[PBEsol] MgIr2Sn2 in No. 164: volume = 18.6 Å³ per atom